Computed values

Stillinger-Weber (force field) run on CdHgS₂ (Cm, #8) finished: formation energy referenced to the P63mc phases of CdS and HgS = 0.060 meV/atom